{"compound": "rhombohedral Te4 Tl4 Zr1 (21-31) surface", "space_group": "R-3, No. 148", "method": "r²SCAN+rVV10", "surface energy [J m-2]": 0.29}
{"compound": "monoclinic Cu2 K1 Li1 O12 Si4", "space_group": "C2/m, No. 12", "method": "r²SCAN+U", "weighted surface energy of the Wulff shape [J m-2]": 0.53, "relative area of the most exposed facet family in the Wulff construction [%]": 71, "ECS flatness": 4.28}
{"compound": "tetragonal O4 Ti1 W1", "space_group": "I41md, No. 109", "method": "r2SCAN meta-GGA", "net spin moment [μB per atom]": 0.00}
{"compound": "monoclinic C1 N16 O23 U1 Zr23", "space_group": "Pm, No. 6", "method": "r²SCANh", "calculated band gap [eV]": 2.64}